Q: What does DD-PBE0 give for oxygen vacancy in amorphous In–Ga–Zn–O (In:Ga:Zn = 2:3:1) (174-atom supercell, sample 4, E_F at the CBM, referenced to ½O2) (remark: a learned potential made the glass; not checked against measurements; corrected for the glass's own relaxation)?
A: The E_f + E_m (lowest formation energy, long-range migration barrier), q = +2 is 4.49 eV.

Task: estimate the hybrid DFT (HSE06) result for interstitial H in amorphous In-Ga oxide (In:Ga = 2:1) (180-atom sample no. 3, Fermi level at the conduction band minimum, against ½H2) (remark: a learned potential made the glass; the activation energy is too high, to judge by measurements).
Answer: E_f + E_m (lowest formation energy, long-range migration barrier), q = +1 0.10 eV

Q: What does DFT (r2SCAN) give for interstitial H in a non-crystalline In-Ga-Zn mixed oxide (In:Ga:Zn = 1:1:4 by moles of metal) (156-atom supercell, sample 6, E_F at the CBM, referenced to ½H2) (remark: a learned potential made the glass; the activation energy is too high, to judge by measurements)?
A: The E_f + E_m (lowest formation energy, long-range migration barrier), q = +1 is 0.01 eV.

Task: estimate the DFT (r2SCAN) result for an O vacancy in amorphous In-Zn oxide (In:Zn = 1:1) (162-atom sample no. 4, Fermi level at the conduction band minimum, against ½O2) (remark: a learned potential made the glass; not checked against measurements).
Answer: E_f + E_m (lowest formation energy, long-range migration barrier), q = +2 2.66 eV

Q: What does HSE06 (relaxed in HSE06) give for V_O in a-In-Zn-O (In:Zn = 1:3) (153-atom supercell, sample 4, E_F at the CBM, referenced to ½O2) (remark: a learned potential made the glass; not checked against measurements)?
A: The E_f + E_m (lowest formation energy, long-range migration barrier), q = +2 is 3.28 eV.

Task: estimate the DFT (r2SCAN) result for interstitial H in loosely packed, low-density amorphous InGaZnO4 (5.24 g/cm³) (168-atom supercell, sample 6, E_F at the CBM, referenced to ½H2) (remark: a learned potential made the glass; the activation energy is too high, to judge by measurements).
Answer: E_f + E_m (lowest formation energy, long-range migration barrier), q = +1 0.37 eV

Q: What does HSE06 (relaxed in HSE06) give for interstitial H in a non-crystalline In-Ga-Zn mixed oxide (In:Ga:Zn = 1:2:1 by moles of metal) (171-atom supercell, sample 3, E_F at the CBM, referenced to ½H2) (remark: a learned potential made the glass; the activation energy is too high, to judge by measurements)?
A: The E_f + E_m (lowest formation energy, long-range migration barrier), q = +1 is 0.62 eV.

Task: estimate the HISS result for a-Ga-Zn-O (Ga:Zn = 1:5) containing an H_i defect (150-atom supercell, sample 1, E_F at the CBM, referenced to ½H2) (remark: a learned potential made the glass; the activation energy is too high, to judge by measurements; the highest saddle's energy is only estimated).
Answer: E_f + E_m (lowest formation energy, long-range migration barrier), q = +1 0.95 eV

Q: What does HSE06 (relaxed in HSE06) give for interstitial H in a non-crystalline In-Ga-Zn mixed oxide (In:Ga:Zn = 1:4:1 by moles of metal) (174-atom supercell, sample 7, E_F at the CBM, referenced to ½H2) (remark: a learned potential made the glass; the activation energy is too high, to judge by measurements)?
A: The E_f + E_m (lowest formation energy, long-range migration barrier), q = +1 is 0.64 eV.

Q: What does HISS give for interstitial H in amorphous In-Ga oxide (In:Ga = 1:1) (180-atom sample no. 8, Fermi level at the conduction band minimum, against ½H2) (remark: a learned potential made the glass; the activation energy is too high, to judge by measurements; the highest saddle's energy is only estimated)?
A: The E_f + E_m (lowest formation energy, long-range migration barrier), q = +1 is 0.90 eV.

Q: What does DD-PBE0 give for a-In-Zn-O (In:Zn = 1:5) containing an H_i defect (150-atom supercell, sample 4, E_F at the CBM, referenced to ½H2) (remark: a learned potential made the glass; the activation energy is too high, to judge by measurements)?
A: The E_f + E_m (lowest formation energy, long-range migration barrier), q = +1 is 0.30 eV.

Task: estimate the DD-PBE0 result for interstitial H in amorphous In-Ga oxide (In:Ga = 1:2) (180-atom sample no. 1, Fermi level at the conduction band minimum, against ½H2) (remark: a learned potential made the glass; the activation energy is too high, to judge by measurements; the highest saddle's energy is only estimated).
Answer: E_f + E_m (lowest formation energy, long-range migration barrier), q = +1 1.08 eV

Q: What does HISS give for interstitial H in amorphous In-Ga-Zn oxide (In:Ga:Zn = 2:1:2) (161-atom sample no. 1, Fermi level at the conduction band minimum, against ½H2) (remark: a learned potential made the glass; the activation energy is too high, to judge by measurements)?
A: The E_f + E_m (lowest formation energy, long-range migration barrier), q = +1 is 0.43 eV.

Task: estimate the hybrid DFT (HSE06) result for V_O in a-In-Ga-O (In:Ga = 3:1) (180-atom supercell, sample 3, E_F at the CBM, referenced to ½O2) (remark: a learned potential made the glass; not checked against measurements).
Answer: E_f + E_m (lowest formation energy, long-range migration barrier), q = +2 2.98 eV

Task: estimate the DD-PBE0 result for interstitial H in a non-crystalline In-Ga-Zn mixed oxide (In:Ga:Zn = 5:1:3 by moles of metal) (168-atom supercell, sample 4, E_F at the CBM, referenced to ½H2) (remark: a learned potential made the glass; the activation energy is too high, to judge by measurements).
Answer: E_f + E_m (lowest formation energy, long-range migration barrier), q = +1 0.42 eV

Task: estimate the DFT (r2SCAN) result for interstitial H in amorphous In-Ga-Zn oxide (In:Ga:Zn = 10:1:1) (mean over samples, Fermi level at the conduction band minimum, against ½H2) (remark: a learned potential made the glass; the activation energy is too high, to judge by measurements).
Answer: E_f + E_m (lowest formation energy, long-range migration barrier), q = +1 -0.31 eV